Computed values

compound & symmetry & case & method & remark & net spin moment [Bohr magnetons per atom] \\
\hline
orthorhombic FeZr3 (100) & #63 & thickness t = 8.1 Å & PBEsol & - & 0.13 \\
orthorhombic Co3Fe2Mn2 (100) & #44 & thickness t = 3.6 Å & r2SCAN & - & 2.61 \\
hexagonal RhCrAs (10-10) & #189 & thickness t = 22.1 Å & PBEsol & not the ground state & 1.14 \\
trigonal CuNiCo2 (11-20) & #156 & thickness t = 4.9 Å & PBEsol & - & 1.04 \\
orthorhombic MnCuBaSe3 (110) & #63 & thickness t = 7.6 Å & HSE06 & - & 0.67 \\
SrMnRhGe2 & I-4m2 & - & HSE06 & - & 0.64 \\
tetragonal NiK2Cl4 & #139 & - & r2SCAN & - & 0.29 \\
FeLiCs2Cl6 & - & thin film exposing the (110) face, ~14 Å thick, outermost Cl replaced by Br & PBEsol & doubtful: the smearing may have much effect on the result & 0.49 \\